{"compound": "CaMg2Ga2", "space_group": "I4/mmm", "method": "TM", "remark": "doubtful: the cell isn't fully relaxed", "calculated band gap [eV]": 0.0}
{"compound": "LiBeP", "space_group": "P4/nmm", "method": "LDA (VWN)", "calculated band gap [eV]": 1.1}
{"compound": "Cu2HgBrCl2I", "space_group": "P1", "method": "optB88-vdW", "calculated band gap [eV]": 0.4}
{"compound": "CdZn2Te3", "space_group": "C222_1", "method": "DD-RSH-CAM", "calculated band gap [eV]": 2.2}
{"compound": "TiNb3C4", "space_group": "Pm-3m", "system": "using the Nb3CrC4 cell parameters", "method": "SCAN+rVV10", "calculated band gap [eV]": 0.0}
{"compound": "Ti4PdPt3Ge4", "space_group": "P-43m", "method": "DFT-HSE06", "calculated band gap [eV]": 1.4}
{"compound": "KCaP", "space_group": "P-62m", "method": "DFT-HSE06", "calculated band gap [eV]": 1.2}
{"compound": "Ba3Mg3Sb2AsH3", "space_group": "R3", "method": "LDA+SOC", "calculated band gap [eV]": 1.5}